According to r²SCAN+SOC, antiperovskite InSc3N (Pm-3m) has a DOS near EF (about ±0.4 eV) of 0.458 states/eV per atom.